Within RPBE at r²SCAN's lattice, a Sr dopant on a Zr site neighboring a N dopant on an O site in monoclinic O<sub>2</sub>Zr (P2<sub>1</sub>/c) (C1-symmetric defect at the 3-fold O site, q = +3) is found to have a mean N–O distance (defect N to 2 O neighbours) of 1.286 angstrom.